Compound; Space group; Functional; Volume per atom [A^3/atom]
monoclinic GaZnSr₂N; P2₁/m; r2SCAN; 23.9
tetragonal WYBa₂O₆; P4₂/m; r²SCAN+U; 14.9
monoclinic InIr₂Mg₈; Cm; r2SCAN; 19.3
LaAgZn2; Fm-3m; r2SCAN; 20.7
orthorhombic Bi₂Sc₅As; Pnma; r2SCAN; 22.9
tetragonal PdK₂F₅; P4/mmm; r2SCAN; 17.7
tetragonal ZnV₂Ti₂; I4/mmm; r2SCAN; 15.1
orthorhombic Al₃Mn; Pmmn; r2SCAN; 14.3
hexagonal NiY₆Te₂; P-62m; r²SCAN+rVV10; 26.4
tetragonal ordered Cs₀.₇₅Rb₀.₂₅O₂; I-42m; r²SCAN+rVV10; 23.2
monoclinic Bi₂La₅O₁₂; C2/m; r2SCAN; 16.7
Ba3InGa; C2/m; r2SCAN; 43.1
tetragonal Al₂Mn₂LaC; P4/mmm; r2SCAN; 16.4
Ni2CuSb; I4/mmm; r2SCAN; 13.0
rhombohedral AlGaFe₃; R-3m; r2SCAN; 13.7
orthorhombic Cr₂Ag₃O₈; Cmce; r2SCAN; 13.4